Calculated properties

We ran r²SCAN+U on K2CrRhF6 (space group Fm-3m) and found that its atomic volume is 14.9 Å³/atom.
When C15 NpFe2 is calculated with r2SCAN, the formation energy from the elements is 0.02 eV per atom.
When rhombohedral K2Cu3P2 (potassium copper phosphide) (space group R-3m, No. 166) is calculated with r2SCAN, the density ρ is 3.00 g/cc, the decomposition energy (negative if stable) is 129 meV per atom, the E_coh per atom is 3.12 eV per atom and the density of states at the Fermi level is 0.71 per eV per atom.
When rock-salt cadmium sulphide (space group Fm-3m, No. 225) is calculated with PBE, the formation energy from the elements is -0.52 eV per atom. Experimentally, CdS (P63mc) has a formation enthalpy of -144 kJ/mol, or -0.746 eV/atom (298 K).